Computed values

Crystal & Symmetry & Method & Result \\
\hline
K$_{2}$Ni(H$_{2}$P$_{2}$O$_{7}$)$_{2}$·2H$_{2}$O & P$\bar{1}$ & r2SCAN+U & quadrupole coupling size (Ni) 3.70 MHz; highest NQR line (Ni) 2.00 MHz \\
Co$_{9}$Ga$_{4}$La & I4/mcm & r2SCAN meta-GGA & quadrupole coupling size (Ga) 20.3 MHz; highest NQR line (Ga) 10.4 MHz \\
MgPd$_{14}$Ta & P4/mmm & r2SCAN meta-GGA & quadrupole coupling size (Ta) 447 MHz; highest NQR line (Ta) 95.8 MHz \\
Al$_{8}$Cu$_{4}$Eu & I4/mmm & r2SCAN meta-GGA & quadrupole coupling size (Cu) 12.3 MHz; highest NQR line (Cu) 6.69 MHz \\
GaPtV$_{6}$ & Pm$\bar{3}$ & r2SCAN meta-GGA & quadrupole coupling size (Ga) 0.896 MHz; highest NQR line (Ga) 0.448 MHz \\
C$_{5}$H$_{5}$CuIN$_{3}$O & C2/c & r2SCAN+rVV10 & quadrupole coupling size (O) 8.72 MHz; highest NQR line (O) 2.53 MHz; field gradient Vzz (I) -27.1 ×10²¹ V/m²; field gradient's asymmetry (I) 0.92; quadrupole coupling size (I) 451 MHz; highest NQR line (I) 121 MHz \\
SrRuAgP & P4/nmm & r2SCAN meta-GGA & quadrupole coupling size (Ru) 68.9 MHz; highest NQR line (Ru) 20.7 MHz; field gradient Vzz (Ag) 12.4 ×10²¹ V/m²; field gradient's asymmetry (Ag) 0.00; field gradient Vzz (P) -1.49 ×10²¹ V/m²; field gradient's asymmetry (P) 0.00 \\
CaNi$_{9}$Sr$_{2}$ & R$\bar{3}$m & r2SCAN meta-GGA & quadrupole coupling size (Ca) 3.24 MHz; highest NQR line (Ca) 0.695 MHz \\
Cu$_{2}$HfS$_{5}$Sr$_{2}$ & C2/m & r2SCAN meta-GGA & quadrupole coupling size (Cu) 11.3 MHz; highest NQR line (Cu) 5.74 MHz; field gradient Vzz (Hf) -19.1 ×10²¹ V/m²; field gradient's asymmetry (Hf) 0.41; quadrupole coupling size (Hf) 1558 MHz; highest NQR line (Hf) 328 MHz \\
AuCuPdTi & I$\bar{4}$m2 & r2SCAN meta-GGA & quadrupole coupling size (Pd) 86.4 MHz; highest NQR line (Pd) 25.9 MHz; field gradient Vzz (Cu) -0.07 ×10²¹ V/m²; field gradient's asymmetry (Cu) 0.00; quadrupole coupling size (Cu) 0.384 MHz; highest NQR line (Cu) 0.192 MHz \\
Al$_{4}$Ge$_{2}$RhY$_{2}$ & I4/mmm & r2SCAN meta-GGA & quadrupole coupling size (Al) 14.2 MHz; highest NQR line (Al) 3.79 MHz; field gradient Vzz (Ge) -0.04 ×10²¹ V/m² \\
Ba$_{3}$ClInS$_{4}$ & I4/mcm & r2SCAN+rVV10 & quadrupole coupling size (S) 12.4 MHz; highest NQR line (S) 6.20 MHz; field gradient Vzz (Cl) -0.116 ×10²¹ V/m²; field gradient's asymmetry (Cl) 0.00; quadrupole coupling size (Cl) 0.229 MHz; highest NQR line (Cl) 0.115 MHz \\